compound; symmetry; theory; result
Rb8Ga5H15; Fd-3, cubic; r²SCAN; "average self-force constant of Rb 24 N/m; average self-force constant of Ga 201 N/m; average self-force constant of H 57 N/m"
Na3Ca2TaO6; Fddd, orthorhombic; r²SCAN; "average self-force constant of Na 61 N/m; average self-force constant of Ca 175 N/m; average self-force constant of Ta 482 N/m; average self-force constant of O 175 N/m"